First-principles data

crystal	symmetry	theory	energy separation between the two highest valence bands [eV]
Cs2I3Tl	No. 71	r²SCAN+rVV10	0.42
AgI3Rb2	No. 62	r²SCAN+rVV10	0.00
C15H14N4O4	No. 2	r²SCAN+rVV10	0.22
Nd2Rb3SmTe6	No. 12	r²SCAN+rVV10	0.00
NaPaRb2Te4	No. 10	r²SCAN+rVV10	0.07
AgBiGe2Se6	C2/c	r²SCAN+rVV10	0.21
C18H16N4Pt	C2/c	r²SCAN+rVV10	0.18
NaLi3Zr2S6	C2/m	r2SCAN meta-GGA	0.01
TlScGeI6	P312	r²SCAN+rVV10	0.50
Cl3InNa	No. 146	r²SCAN+rVV10	1.67
YAgSe2	P-421m	r2SCAN meta-GGA	0.39
ClIPb2S	No. 156	r²SCAN+rVV10	0.90
Ac2H4Se	No. 166	r2SCAN meta-GGA	0.54
KY2CuS4	Cmcm	r2SCAN meta-GGA	0.10
BaPt2S4	P21/m	r2SCAN meta-GGA	0.00
CuLaSe3Sn	No. 63	r²SCAN+rVV10	0.00